Simulation summary

Task: estimate the r2SCAN+rVV10 result for the magnesium beryllium sulfide MgBeS2 (Pmn2_1, No. 31).
Answer: ΔEf -1.42 eV per atom

Task: estimate the r2SCAN+rVV10 result for Rb3TlAt4 (R-3m, No. 166).
Answer: ΔEf -1.27 eV per atom

Q: What does r2SCAN+U give for the strontium chromium osmium oxide Sr2CrOsO6 (R-3, No. 148)?
A: The ΔEf is -2.48 eV per atom.

Task: estimate the DFT (r2SCAN) result for the Mn-Fe-Co compound Mn2FeCo2 (R-3m, No. 166).
Answer: ΔEf -0.07 eV per atom

Task: estimate the DFT (r2SCAN) result for the Cu-Al-Sn compound CuAlSn2 (C2, No. 5).
Answer: ΔEf -0.06 eV per atom

Q: What does HSEsol give for Mg2SnGeP4 (I-4, No. 82)?
A: The ΔEf is -0.36 eV per atom.

Q: What does DFT (r2SCAN) give for the lutetium copper oxide Lu3CuO5 (Pnma, No. 62)?
A: The ΔEf is -3.26 eV per atom.

Task: estimate the DFT (r2SCAN) result for the Hf-Mn-Bi compound Hf6MnBi2 (P-62m, No. 189).
Answer: ΔEf -0.20 eV per atom

Q: What does DFT (r2SCAN) give for the tungsten molybdenum nitride WMo2N6 (Pm, No. 6)?
A: The ΔEf is -0.38 eV per atom.

Task: estimate the r2SCAN+rVV10 result for AcSbS3 (P2_1, No. 4) (spin-unpolarized).
Answer: ΔEf -1.46 eV per atom

Q: What does DFT (r2SCAN) give for the gadolinium molybdenum oxide Gd2MoO5 (I4/m, No. 87)?
A: The ΔEf is -3.07 eV per atom.

Q: What does r2SCAN+U give for the potassium lithium titanium fluoride K3Li2Ti2F11 (Pmma, No. 51)?
A: The ΔEf is -3.38 eV per atom.

Task: estimate the r2SCAN+rVV10 result for CuHgPo2 (R-3m, No. 166).
Answer: ΔEf 0.09 eV per atom

Task: estimate the DFT (r2SCAN) result for the Ba-V-Ag compound Ba3V4Ag3 (Cmmm, No. 65).
Answer: ΔEf 0.17 eV per atom

Task: estimate the DFT (r2SCAN) result for LaV3SiBi (Pmmn, No. 59).
Answer: ΔEf -0.69 eV per atom

Q: What does DFT (r2SCAN) give for niobium monoarsenide (Pnma, No. 62)?
A: The ΔEf is -0.72 eV per atom.

Q: What does r2SCAN+rVV10 give for SmPtGeBr7 (Cmcm, No. 63)?
A: The ΔEf is -1.07 eV per atom.

Task: estimate the DFT (r2SCAN) result for Ba2WS5 (Cmcm).
Answer: ΔEf -1.54 eV per atom

Q: What does DFT (r2SCAN) give for K2SrSi4 (P213)?
A: The ΔEf is -0.24 eV per atom.

Task: estimate the r2SCAN+U result for CuMgFeO3 (P21/m).
Answer: ΔEf -1.85 eV per atom

Task: estimate the DFT (r2SCAN) result for Mo3Mn2C (I4/mmm).
Answer: ΔEf 0.10 eV per atom

Q: What does r2SCAN+U give for the iron osmium oxide FeOsO4 (P2/c, No. 13)?
A: The ΔEf is -1.41 eV per atom.

Task: estimate the DFT (r2SCAN) result for the aluminum germanide Al4Ge3 (P2/m, No. 10).
Answer: ΔEf 0.04 eV per atom

Q: What does DFT (r2SCAN) give for SrLaYHfO6 (P21)?
A: The ΔEf is -3.71 eV per atom.

Q: What does r2SCAN+rVV10 give for PtSi2P4 (C2/m, No. 12) (spin-unpolarized)?
A: The ΔEf is -0.39 eV per atom.

Q: What does DFT (r2SCAN) give for half-Heusler YPdSb?
A: The ΔEf is -1.24 eV per atom.

Q: What does DFT (PBEsol) give for CoTiN (P4/nmm)?
A: The ΔEf is -1.17 eV per atom.

Q: What does r2SCAN+U give for the gadolinium nickel oxide Gd2Ni2O5 (P-1, No. 2)?
A: The ΔEf is -2.56 eV per atom.

Task: estimate the DFT (r2SCAN) result for the barium titanium palladium arsenide BaTi2PdAs4 (Cmcm, No. 63).
Answer: ΔEf -0.84 eV per atom

Task: estimate the DFT (r2SCAN) result for the indium germanide In2Ge (P6_3/mmc, No. 194).
Answer: ΔEf 0.14 eV per atom

Q: What does r2SCAN+rVV10 give for promethium bromide (R-3, No. 148)?
A: The ΔEf is -2.10 eV per atom.

Task: estimate the DFT (r2SCAN) result for LiZnP (F-43m).
Answer: ΔEf -0.66 eV per atom